CaPd2Sb (Pnma) was studied in DFT (r2SCAN), where its average volume of calcium atoms by Bader partitioning equals 14.2 Å³, its average volume of palladium atoms by Bader partitioning equals 23.1 Å³ and its average volume of antimony atoms by Bader partitioning equals 23.9 Å³.